Simulation summary

Formula & Case & Method & Remark & Reaction energy per added molecule (on going from 3.20 to 3.74 per nm², negative if favourable) [eV] & Reaction energy per added molecule (on going from 3.74 to 4.48 per nm², negative if favourable) [eV] \\
\hline
bare TiN(100) & ordered monolayer of the phosphonic acid C18H39O3P (R-PO(OH)2 → RPO3H* + ½ H2, R = octadecyl) & r2SCAN+rVV10 on rev-vdW-DF2 geometries & not checked against measurements; a small difference, which magnifies errors & -4.9 & -5.5 \\